DFT results

Formula	Space group	Functional	Result
CuAl2	P-3m1	GGA-PBEsol	ρλ product along [001] 13.75 10⁻¹⁶ Ω m²
tantalum niobium nitride (TaNbN2)	P4/mmm	GGA-PBEsol	ρλ product along [001] 5.082 10⁻¹⁶ Ω m²
α-ThSi2-type calcium disilicide	-	r²SCAN	ρλ product along [001] 33.13 10⁻¹⁶ Ω m²; E − E(R-3m) 24.18 meV atom⁻¹
hexagonal tungsten carbide	-	GGA-PBEsol	ρλ product along [001] 27.92 10⁻¹⁶ Ω m²